DFT results

## Mg3Ga2Al4 (P-62m)
isotropic Eliashberg theory in PBEsol results
isotropic Migdal–Eliashberg critical temperature: 0.2 K

## Hg3SnF6 (C2/m)
r2SCAN meta-GGA results
ρ_calc: 7.78 g/cm³
energy above the convex hull of competing phases: -22 meV per atom
cohesive energy (E_coh): 2.93 eV per atom

## CaMgC (P4/nmm)
r2SCAN+rVV10 results
magnetization M: 0.00 μB/atom

## BaPbW2O8 (I-4)
r2SCAN meta-GGA results
magnetization M: 0.00 μB/atom